When tetragonal HfO2:Ga,Nb (P42/nmc, 12.5% Ga and 12.5% Nb relative to all cations) (0 GPa, Hf24Ga4Nb4O64 quasirandom supercell, single configuration) is calculated with r²SCAN+rVV10 (remark: the tetragonal cell is distorted, and is tetragonal only on average; the cell is held, and may deform if free), the effective frequency of the polar phonons is 205 cm^-1.
When the tetragonal P42/nmc phase of Hf0.5Zr0.5O2 with Al (6.25% of cation sites) and Ce (3.12% of cation sites), charge-balanced by vacancies on 1.56% of the O sublattice (0 GPa, Zr15Hf14Al2CeO63 quasirandom supercell, single configuration) is calculated with r²SCAN+rVV10 (remark: the tetragonal cell is distorted, and is tetragonal only on average; the cell is held, and may deform if free), the effective frequency of the polar phonons is 240 cm^-1.